Calculated properties

Formula	Space group	Case	Method	Electron affinity [eV]
GaTe	-	sheet	RPBE	3.48
LaCuOS	P4/nmm	(100) surface, 3.9 Å film	DFT-LDA	3.21